formula & space group & case & method & remark & energy relative to the R-3 ordering with 25% unlike pairs [meV per atom] \\
\hline
NiGeO3 & R-3 & ordering with R-3 symmetry, 62% of pairs unlike & Hartree-Fock & not the ground state; doubtful: it includes the strain energy of another functional's geometry & 228.1 \\
CdSnO3 & R-3 & ordering with R-3 symmetry, 62% of pairs unlike & r2SCAN meta-GGA & - & 141.3 \\